Computed values

According to r²SCAN, Sc₆AsSe₅ in C2/m has a density of 5.00 g/cm³, an energy above competing phases of 13 meV/atom, a cohesive energy of 5.11 eV/atom and a states at Fermi level of 0.49 per eV per atom. At the PBEsol level, Sr₄As₂O in I4/mmm shows a density of 4.59 g/cm³ and an energy above competing phases of -35 meV/atom.